{"compound": "Pt7Ni2", "space_group": "P-31m", "system": "+1.6% biaxial strain in the (11-20) plane", "method": "r2SCAN", "unit-cell edge length a [Å]": 4.806, "unit-cell edge length c [Å]": 6.767, "ρ [g/cm³]": 18.48, "⟨dNN⟩ [Å]": 2.687, "distance from nickel to the closest atom in its first coordination shell [Å]": 2.682, "distance from Ni to its farthest first-shell neighbor [Å]": 2.805}
{"compound": "Re₂NiO₈", "space_group": "P3̄m1", "system": "+3% (0001) biaxial strain, out-of-plane dimension fixed", "method": "rVV10", "lowest Γ-point phonon frequency excluding acoustic modes (imaginary reported as negative) [cm⁻¹]": 30.84}
{"compound": "Zn₂SeTe", "space_group": "Pmc2₁", "method": "r2SCAN", "reciprocal of the direction-averaged inverse hole effective mass [m_0]": 0.303}
{"compound": "C40 TiSi2", "space_group": "P6222", "method": "PET-MAD-S 1.6 (machine-learned potential)", "remark": "without LO-TO splitting", "ω_max(Γ) [cm⁻¹]": 386}